DFT results

silver indium telluride AgInTe$_2$ [I$\bar{4}$2d, No. 122], electrons in the conduction band | HSE06 + SOC | Seebeck coefficient at 900 K (doping 1e+18 per cm³) -332 μV/K | Seebeck coefficient at 900 K (doping 1e+19 per cm³) -162 μV/K | Seebeck coefficient at 900 K (doping 1e+20 per cm³) -77 μV/K
Pt4Si [P4/nmm] | PBEsol + SOC | highest phonon energy 52 meV
Ga$_3$AsTe$_2$Se [Cm, No. 8] | HSE06 + SOC | undoped carriers of each sign (900 K) 1.2e+16 per cm³
WSeS [P$\bar{3}$m1, No. 164] | HSE06 + SOC | undoped conductivity over relaxation time (a, 600 K) 0.0012 ×10¹⁸ per Ω m s | undoped conductivity over relaxation time (a, 900 K) 0.039 ×10¹⁸ per Ω m s